[r2SCAN+rVV10] AuAsTe in P-1: average Bader volume per Au atom = 22.5 Å³, average Bader volume per As atom = 22.8 Å³, average Bader volume per Te atom = 31.2 Å³
[r²SCAN] Ni4Pd2Pt3 in C2/m, No. 12: average Bader volume per Ni atom = 10.6 Å³, average Bader volume per Pd atom = 14.6 Å³, average Bader volume per Pt atom = 16.2 Å³
[r²SCAN] Mg2In7 in P-31m, No. 162: average Bader volume per Mg atom = 9.2 Å³, average Bader volume per In atom = 29.4 Å³
[r²SCAN] ScRh2Ga in P4/mmm, No. 123: average Bader volume per Sc atom = 9.3 Å³, average Bader volume per Rh atom = 18.4 Å³, average Bader volume per Ga atom = 13.0 Å³
[r2SCAN+rVV10] C5H5N5O2 in P-1, No. 2: average Bader volume per C atom = 8.3 Å³, average Bader volume per H atom = 5.7 Å³, average Bader volume per O atom = 16.1 Å³, average Bader volume per N atom = 12.6 Å³
[r²SCAN] AuCu3-type PrSn3: average Bader volume per Pr atom = 22.0 Å³, average Bader volume per Sn atom = 29.1 Å³
[r²SCAN] DyS in Fm-3m, No. 225: average Bader volume per Dy atom = 16.2 Å³, average Bader volume per S atom = 25.4 Å³
[r²SCAN] Zr2Ga in P63/mmc: average Bader volume per Zr atom = 18.0 Å³, average Bader volume per Ga atom = 23.9 Å³
[r2SCAN+rVV10] GaSnBi2 in P4/mmm, No. 123: average Bader volume per Ga atom = 22.4 Å³, average Bader volume per Sn atom = 27.2 Å³, average Bader volume per Bi atom = 30.3 Å³
[r²SCAN] MgPtZn in Cmcm: average Bader volume per Mg atom = 6.2 Å³, average Bader volume per Pt atom = 29.2 Å³, average Bader volume per Zn atom = 14.3 Å³
[r²SCAN] NaLiScF5 in C2/c, No. 15: average Bader volume per Na atom = 9.4 Å³, average Bader volume per Li atom = 2.9 Å³, average Bader volume per Sc atom = 8.1 Å³, average Bader volume per F atom = 16.9 Å³
[r²SCAN] CaBe2Ge2-type UCo2P2: average Bader volume per U atom = 18.2 Å³, average Bader volume per Co atom = 10.9 Å³, average Bader volume per P atom = 14.8 Å³